compound	symmetry	case	theory	remark	result
YMgInS4	Imma	small electron polaron	r²SCAN	no self-trapped carrier was found	self-trapping energy EST 0.00 eV
Na3SiSe4	P21/c	self-trapped hole	r²SCAN+rVV10	-	self-trapping energy EST 0.31 eV; energy level above the valence band maximum 1.13 eV; lattice distortion energy 0.82 eV
C7H6Cl2N4	P21/c	self-trapped hole	r²SCAN+rVV10	-	self-trapping energy EST 0.15 eV; energy level above the valence band maximum 0.39 eV; lattice distortion energy 0.24 eV
CdAsP	I212121	small electron polaron	r²SCAN	no self-trapped carrier was found	self-trapping energy EST 0.00 eV